DFT results

PBEsol gives Sn3Ge2Si in P3m1 an a-axis length of 4.270 Å, a cell length c of 10.66 Å, a crystallographic density D$_x$ of 5.222 g/cc and an avg. NN distance r$_{NN}$ of 2.576 Å.

LDA predicts that MoZrN$_2$ in P$\bar{3}$m1 (P$\bar{3}$m1 configuration, 8% heteroatomic pairs) has a N(E) within ~0.4 eV of E$_F$ of 0.454 states/eV per atom.